At the DFT-r2SCAN level, an In atom (neighbours O at 2.02, 2.10, 2.18 and 2.23 Å; H at 1.88 Å; nearest metal In at 3.24 Å; 1.88 Å from the defect) at an O vacancy holding two H (charge 0; as two H on metals; the missing O was bonded to 4 In; nearest metals In at 2.1 Å, In at 2.3 Å, In at 2.3 Å, In at 2.5 Å and Zn at 3.5 Å) in amorphous InGaZnO4 of low density (5.53 g/cm³) (remark: such values missed their lab check, which had only other elements; a learned potential made the glass; the structure isn't a minimum in HSE06) shows a quadrupole coupling C_Q of ¹¹⁵In of -291 MHz and a field-gradient asymmetry η of 0.24.